Computed values

We ran B3LYP-D4/C-PCM with 12 explicit outer waters on [Y(C₂H₅O₇P₂)(H₂O)₆](aq) (square antiprismatic, singlet, ligand bound by 2 phosphoryl O, protonated at alcohol O and phosphoryl O; ligand, in any protonation state: 1-hydroxyethane-1,1-diphosphonate) and found that its average Y–O(phosphoryl) bond length is 2.303 Å, its mean Y–O(water) bond distance is 2.435 Å, its number of H-bonds donated by the solute to the outer waters is 7 and its number of HOH···solute hydrogen bonds from the outer waters is 7.